Simulation summary

Within r2SCAN+rVV10, CsPt₃IrTe₂S₆ in #164 is found to have a ΔE_f of -0.58 eV/atom. Mg₈Hg₄Ti₈O₁₁ in #166 was studied in r²SCAN, where its ΔE_f equals -2.08 eV/atom. In experiments on NiAl3 (orthorhombic, Pnma), the formation enthalpy is -36 kcal/mol, or -0.39 eV/atom (298 K). NiAl₃ (nickel trialuminide) in #63 was studied in r²SCAN, where its ΔE_f equals -0.36 eV/atom. Within r2SCAN+rVV10, SrBiO₂Cl in #63 is found to have a ΔE_f of -2.30 eV/atom. Hf₂TaPbB₄ in #71 was studied in r²SCAN, where its ΔE_f equals -0.78 eV/atom. Cs₁₂HfSiTe₂F₁₆ in #65 was studied in r2SCAN+rVV10, where its ΔE_f equals -3.00 eV/atom. Within r²SCAN, Ni₆SnSb in #123 is found to have a ΔE_f of -0.06 eV/atom. Zr3Sn in P4/mmm (no spin) was studied in r²SCAN, where its ΔE_f equals -0.36 eV/atom. Within r²SCAN, LaCdON in #166 is found to have a ΔE_f of -1.64 eV/atom. Lu₅CdSc₅SiO₁₈ in #7 was studied in r²SCAN, where its ΔE_f equals -3.53 eV/atom. La₃₂NTe₂₃ in #82 was studied in r2SCAN+rVV10, where its ΔE_f equals -1.51 eV/atom. Co₂RhIr in #160 was studied in r²SCAN, where its ΔE_f equals 0.04 eV/atom. Within r²SCAN, LaSc₃HfGeN₃ in #63 is found to have a ΔE_f of -1.68 eV/atom. Within r²SCAN, Fe₈Co₂Ge in #12 is found to have a ΔE_f of -0.07 eV/atom. ZrGe (zirconium monogermanide) in #198 was studied in r²SCAN, where its ΔE_f equals -0.56 eV/atom. CuSi2P3 in Cc was studied in r²SCAN, where its ΔE_f equals -0.28 eV/atom. Within r²SCAN, Mg₃Cu₂ in #213 is found to have a ΔE_f of -0.04 eV/atom. Within r²SCAN, Be₂GaGe₂N₅ in #36 is found to have a ΔE_f of -0.71 eV/atom. Within r2SCAN+D4, Nb2S5 in P321 is found to have a ΔE_f of -0.71 eV/atom. Li₂CuZn in #225 was studied in r²SCAN, where its ΔE_f equals -0.02 eV/atom. Within r²SCAN, KTi₄O₄N₂ in #11 is found to have a ΔE_f of -2.64 eV/atom. Within r²SCAN, NiZn in #63 is found to have a ΔE_f of -0.12 eV/atom. Within r2SCAN+rVV10, LaCuTe₂ in #62 is found to have a ΔE_f of -1.17 eV/atom. BiSbClF₇ in #2 was studied in HSE, where its ΔE_f equals -2.22 eV/atom.